Within r²SCAN+U, orthorhombic HoMnO₃ is found to have a one-dimensional r.m.s. amplitude of vibration of holmium atoms at 298 K of 0.066 Å, a one-dimensional r.m.s. amplitude of vibration of manganese atoms at 298 K of 0.062 Å and a one-dimensional r.m.s. amplitude of vibration of oxygen atoms at 298 K of 0.075 Å.
epsilon-Cu₃Sn (Pmmn) was studied in r²SCAN, where its one-dimensional r.m.s. amplitude of vibration of copper atoms at 298 K equals 0.103 Å and its one-dimensional r.m.s. amplitude of vibration of tin atoms at 298 K equals 0.085 Å.
potassium jarosite (KFe₃(SO₄)₂(OH)₆) was studied in r²SCAN+U, where its one-dimensional r.m.s. amplitude of vibration of potassium atoms at 298 K equals 0.125 Å, its one-dimensional r.m.s. amplitude of vibration of iron atoms at 298 K equals 0.080 Å, its one-dimensional r.m.s. amplitude of vibration of hydrogen atoms at 298 K equals 0.156 Å, its one-dimensional r.m.s. amplitude of vibration of sulfur atoms at 298 K equals 0.080 Å and its one-dimensional r.m.s. amplitude of vibration of oxygen atoms at 298 K equals 0.102 Å.
Ba2 O9 P2 Te1 (P1̄) was studied in r²SCAN, where its one-dimensional r.m.s. amplitude of vibration of barium atoms at 298 K equals 0.099 Å, its one-dimensional r.m.s. amplitude of vibration of phosphorus atoms at 298 K equals 0.085 Å, its one-dimensional r.m.s. amplitude of vibration of tellurium atoms at 298 K equals 0.083 Å and its one-dimensional r.m.s. amplitude of vibration of oxygen atoms at 298 K equals 0.113 Å.
Na₃LiPb₂O₆ (sodium lithium lead oxide) (C2/m) was studied in r²SCAN, where its one-dimensional r.m.s. amplitude of vibration of sodium atoms at 298 K equals 0.105 Å, its one-dimensional r.m.s. amplitude of vibration of lithium atoms at 298 K equals 0.162 Å, its one-dimensional r.m.s. amplitude of vibration of lead atoms at 298 K equals 0.068 Å and its one-dimensional r.m.s. amplitude of vibration of oxygen atoms at 298 K equals 0.089 Å.
Within r²SCAN+U, Ba3Fe2TiO9 (P63mc) is found to have a one-dimensional r.m.s. amplitude of vibration of barium atoms at 298 K of 0.075 Å, a one-dimensional r.m.s. amplitude of vibration of iron atoms at 298 K of 0.064 Å, a one-dimensional r.m.s. amplitude of vibration of titanium atoms at 298 K of 0.061 Å and a one-dimensional r.m.s. amplitude of vibration of oxygen atoms at 298 K of 0.081 Å.
Within r²SCAN+rVV10, AgInSbSe4 (Imma) is found to have a one-dimensional r.m.s. amplitude of vibration of silver atoms at 298 K of 0.163 Å, a one-dimensional r.m.s. amplitude of vibration of indium atoms at 298 K of 0.149 Å, a one-dimensional r.m.s. amplitude of vibration of antimony atoms at 298 K of 0.134 Å and a one-dimensional r.m.s. amplitude of vibration of selenium atoms at 298 K of 0.136 Å.
Within r²SCAN, MgHgS₂ (magnesium mercury sulfide) (P4̄m2) is found to have a one-dimensional r.m.s. amplitude of vibration of magnesium atoms at 298 K of 0.130 Å, a one-dimensional r.m.s. amplitude of vibration of mercury atoms at 298 K of 0.170 Å and a one-dimensional r.m.s. amplitude of vibration of sulfur atoms at 298 K of 0.127 Å.
O1 Pr1 Sb1 Zn1 (P4/nmm) was studied in r²SCAN, where its one-dimensional r.m.s. amplitude of vibration of praseodymium atoms at 298 K equals 0.084 Å, its one-dimensional r.m.s. amplitude of vibration of zinc atoms at 298 K equals 0.127 Å, its one-dimensional r.m.s. amplitude of vibration of antimony atoms at 298 K equals 0.107 Å and its one-dimensional r.m.s. amplitude of vibration of oxygen atoms at 298 K equals 0.089 Å.
CH₅B₉Br₅Cs (P4/nmm) was studied in r²SCAN+rVV10, where its one-dimensional r.m.s. amplitude of vibration of cesium atoms at 298 K equals 0.213 Å, its one-dimensional r.m.s. amplitude of vibration of boron atoms at 298 K equals 0.154 Å, its one-dimensional r.m.s. amplitude of vibration of carbon atoms at 298 K equals 0.170 Å, its one-dimensional r.m.s. amplitude of vibration of hydrogen atoms at 298 K equals 0.223 Å and its one-dimensional r.m.s. amplitude of vibration of bromine atoms at 298 K equals 0.187 Å.
Within r²SCAN+U+rVV10, MoOCl3 (P21/c) is found to have a one-dimensional r.m.s. amplitude of vibration of molybdenum atoms at 298 K of 0.137 Å, a one-dimensional r.m.s. amplitude of vibration of oxygen atoms at 298 K of 0.182 Å and a one-dimensional r.m.s. amplitude of vibration of chlorine atoms at 298 K of 0.162 Å.
Sr₃CaIrO₆ (strontium calcium iridium oxide) (R3̄c) was studied in r²SCAN, where its one-dimensional r.m.s. amplitude of vibration of strontium atoms at 298 K equals 0.077 Å, its one-dimensional r.m.s. amplitude of vibration of calcium atoms at 298 K equals 0.074 Å, its one-dimensional r.m.s. amplitude of vibration of iridium atoms at 298 K equals 0.056 Å and its one-dimensional r.m.s. amplitude of vibration of oxygen atoms at 298 K equals 0.083 Å.